First-principles data

TASK run on near-interface O interstitial at Al2SiO5 on GaN(0001), d = 1.3 Å into a-Al2SiO5 from interface 2 (GaN N face (000-1) / Al2SiO5), 2×Al + 1×Si in the +2 state, 3×Al in the -2 state (remark: one site in one model; the defect moves or rebonds away from this site; the same calculation in HSE06 missed its lab check) finished: effective correlation energy U (charge +1) = 0.56 eV
LAK on r²SCAN geometries run on amorphous In-Ga oxide (In:Ga = 1:1), O atom (bonded to 2 In and 1 Ga; 3.86 Å from the defect) at an O vacancy (charge +2; the missing O was bonded to 1 In and 3 Ga; nearest metals Ga at 2.2 Å, Ga at 2.3 Å, Ga at 2.3 Å, In at 2.7 Å and Ga at 3.0 Å) (remark: such values missed their lab check; a learned potential made the glass) finished: quadrupole coupling C_Q of ¹⁷O = 4.39 MHz
harmonic transition-state theory on optB88-vdW//rev-vdW-DF2 run on surface reaction Rh(CH2CHCH2)(CO)2* → Rh(CH2CHCH)(CO)2* + H* over MnP-structured RhSi(011), Si-terminated, axes b < a < c, with a preadsorbed Cl density of 7.6 per nm², cell cross-section 1.58 nm^2 (remark: the same calculation in rev-vdW-DF2 missed its lab check on clean surfaces' barriers; the layer rearranges into a higher form than its reference, and a lower one may exist; the barrier may be too low, as DFT didn't follow the whole path; may be too fast, as any rise to the separated fragments isn't counted) finished: log10 of the forward rate constant in s⁻¹ (200 °C) = 4.4, log10 of the forward rate constant in s⁻¹ (300 °C) = 6.1, log10 of the forward rate constant in s⁻¹ (400 °C) = 7.3, log10 of the reaction probability per collision from the gas (300 °C, if the layer doesn't block it) = -5.8
HSE06 + one-dimensional multiphonon theory run on zinc-blende GaP (F-43m), P on Ga's site, net spin 0 μB at charge 0 and 1 μB at charge -1 (remark: such values missed their lab check badly, and real capture can be far faster) finished: direct multiphonon capture cross-section at 300 K (electron capture at charge 0) = 3.8e-14 cm², direct multiphonon capture cross-section at 150 K (electron capture at charge 0) = 6.9e-14 cm², direct multiphonon capture cross-section at 450 K (electron capture at charge 0) = 2.6e-14 cm², direct multiphonon capture coefficient at 300 K (electron capture at charge 0) = 7.2e-07 cm³/s, activation energy of the capture cross-section near 300 K (electron capture at charge 0) = -0.02 eV
DFT (r2SCAN) run on amorphous indium gallium oxide with an atomic In:Ga ratio of 1:5, O atom (bonded to 3 Ga; 3.12 Å from the defect) at interstitial H (charge -1; as a hydroxyl; nearest metals Ga at 2.5 Å, Ga at 2.5 Å, Ga at 2.6 Å, Ga at 2.6 Å and Ga at 3.0 Å) (remark: such values missed their lab check; a learned potential made the glass; metals trap two of the electrons, and in HSE06 such forms are almost never as stable as charge +1) finished: quadrupole coupling C_Q of ¹⁷O = 5.08 MHz, field-gradient asymmetry η = 0.55
HSE06 at r²SCAN's lattice run on 4H-carborundum, complex of Si-site Mg and Si-site vanadium, 4H polytype, charge -2, C1 symmetry, local vibrational mode: the 3rd highest of 4, mostly of atoms other than the defect's Mg, in a phonon gap (remark: its lab check passed, but had no case like this) finished: harmonic wavenumber = 700 cm-1
r²SCAN on HSE06 geometries run on wurtzite AlN (P63mc), Si on Al's site next to Ti on Al's site, charge +1, spin 1/2, about C1 symmetry, nucleus: Al with 4 N at 1.88 to 1.90 Å, 3.02 Å from the atom with the most spin (remark: the sign means little, as η is near 1) finished: quadrupole coupling eQVzz/h of ²⁷Al = 2.59 MHz
r²SCAN+rVV10 run on Pca2₁ HfO2 with 6.25% Gd on cation sites, compensated by vacancies on 1.56% of O sites, in-plane lattice fixed to the polar phase's (111) plane at +1% biaxial strain, most stable orientation of this phase, one Hf30Gd2O63 special quasirandom structure finished: volume per cation site = 33.95 Å³, mean in-plane stress (positive if tensile) = 3.7 GPa